Calculated properties

single Ru adatom on Ir(111) covered by one pseudomorphic Pt layer
functional: DFT-PBEsol
remark: not checked against measurements; the added element's arrangement is assumed
minimum activation energy for surface diffusion by hopping: 0.169 eV

single Ru adatom on W(110) covered by one pseudomorphic Nb layer
functional: RPBE
remark: not checked against measurements; the added element's arrangement is assumed
minimum activation energy for surface diffusion by hopping: 0.587 eV

a single Ru adatom on Cu(111) with Pt in a quarter of its top layer
functional: DFT-PBEsol
remark: not checked against measurements; the added element's arrangement is assumed
minimum activation energy for surface diffusion by hopping: 0.170 eV

single Ir atom adsorbed on Rh(111)
functional: DFT-PBEsol
remark: the same calculation in r2SCAN+rVV10 missed its lab check on barriers; functionals disagree on its spin
minimum activation energy for surface diffusion by hopping: 0.222 eV

Co self-adatom on Co(0001) with 25 at.% Al in the outermost layer
functional: RPBE
remark: not checked against measurements; the added element's arrangement is assumed
minimum activation energy for surface diffusion by hopping: 0.647 eV

one Ti adatom on unpassivated Si(100) with buckled Si–Si dimers in a p(2×2) arrangement
functional: HSE06//r²SCAN+rVV10
remark: the same calculation in r2SCAN+rVV10 missed its lab check on barriers; assumes that the spin changes freely along the path
minimum activation energy for surface diffusion by hopping: 1.000 eV

a single O adatom on bare TiN(111), ending in Ti
functional: r²SCAN+rVV10
remark: this method missed its lab check on barriers; the program warned about an electronic state; the slab's magnetism may be an artefact
minimum activation energy for surface diffusion by hopping: 0.601 eV

single Cu adatom on Ru(0001) covered by one pseudomorphic Al layer
functional: r²SCAN+rVV10
remark: not checked against measurements; the added element's arrangement is assumed
minimum activation energy for surface diffusion by hopping: 0.081 eV

single Ir adatom on 1.5% biaxially tensile-strained Mo(110)
functional: RPBE
remark: not checked against measurements
minimum activation energy for surface diffusion by hopping: 0.708 eV

Cu/TaC(100) (single adatom, bare surface)
functional: rev-vdW-DF2
remark: the same calculation in r2SCAN+rVV10 missed its lab check on barriers
minimum activation energy for surface diffusion by hopping: 0.159 eV

Al self-adatom on Al(111) with 25 at.% Si in the outermost layer
functional: RPBE
remark: not checked against measurements; the added element's arrangement is assumed
minimum activation energy for surface diffusion by hopping: 0.263 eV
E_exch, barrier for swapping with a top-layer atom: 0.375 eV

single Mo adatom on 1.5% biaxially tensile-strained Ti(0001)
functional: DFT-PBEsol
remark: not checked against measurements; a lower route may have been missed; functionals disagree on its spin
minimum activation energy for surface diffusion by hopping: 0.231 eV

a single W adatom on Ta(110) with Al in a quarter of its top layer
functional: RPBE
remark: not checked against measurements; the added element's arrangement is assumed
minimum activation energy for surface diffusion by hopping: 1.422 eV
E_exch, barrier for swapping with a top-layer atom: 1.419 eV

single C atom adsorbed on Pd(111)
functional: RPBE
remark: the same calculation in r2SCAN+rVV10 missed its lab check on barriers; the program warned about an electronic state; the slab's magnetism may be an artefact
minimum activation energy for surface diffusion by hopping: 0.601 eV